Computed values

Task: estimate the PBEsol + transition-state theory with r2SCAN vibrations result for an isolated Si adatom on C11b-phase WSi2(103) with Si/W termination (unreconstructed) (remark: the same calculation in r2SCAN missed its lab check on pure metals' adatoms; this ideal face wouldn't be stable in equilibrium).
Answer: log10 of the defect's own diffusion coefficient in cm²/s at 300 °C (along [010]) -7.2